Calculated properties

C1 Nb2 P1(10-10) slab (space group No. 194)
functional: r2SCAN
E_surf: 1.9 J m⁻²

Mg2CdSe3 (space group Cmc21), (010) surface
functional: r2SCAN+rVV10
E_surf: 0.5 J m⁻²

SrPdIn6 (space group P4/mmm), (102) surface
functional: r2SCAN+rVV10
E_surf: 0.8 J m⁻²

BiSb (space group R3m), (0001) surface
functional: r2SCAN+D4
remark: may be polar
E_surf: 0.3 J m⁻²